BaZnBi2 (I4/mmm), (103) surface, ending in Ba over Zn | r²SCAN+rVV10 | electron work function 2.76 eV
Heusler Au2ZrIn (Fm-3m), (100) surface, ending in half a plane of Au over ZrIn | r2SCAN meta-GGA | electron work function 4.51 eV
TbCo4B4 (P42/nmc), (101) surface, ending in half a plane of Tb2B2 over Co | r2SCAN meta-GGA | electron work function 3.50 eV
tetragonal La4SnBi2 (I-42d), (101) facet, outermost layer Bi, subsurface La and Bi | r²SCAN+rVV10 | electron work function 3.62 eV
pyrochlore iridate Y2Ir2O7, (100) facet, outermost layer half a plane of Y2Ir2, subsurface O | r2SCAN meta-GGA | electron work function 3.41 eV
cubic MoZn7 (Fm-3m), (111) facet, outermost layer MoZn3, subsurface 4 Zn | r2SCAN meta-GGA | electron work function 4.52 eV
tetragonal Sr2AuAl7 (P4mm), (001) facet, outermost layer Sr, subsurface Al | r2SCAN meta-GGA | electron work function 2.10 eV
hexagonal Hf2InN (P63/mmc), (10-10) facet, outermost layer In (out of Hf2In), subsurface 2 Hf (out of Hf2In) and 2 N | r2SCAN meta-GGA | electron work function 3.71 eV
orthorhombic Li2Sm2Ge3 (Cmcm), (010) facet, outermost layer half a plane of Sm, subsurface 2 Ge | r2SCAN meta-GGA | electron work function 2.18 eV
hexagonal SrAgGa (P-6m2), (10-10) facet, outermost layer half a plane of Sr, subsurface Ag | r2SCAN meta-GGA | electron work function 2.52 eV
cubic ScFe4Al (F-43m), (111) facet, outermost layer half a plane of Fe, subsurface Sc | r2SCAN meta-GGA | electron work function 3.11 eV
tetragonal NdMn2Si2 (I4/mmm), (101) facet, outermost layer Nd, subsurface Mn | r2SCAN meta-GGA | electron work function 2.72 eV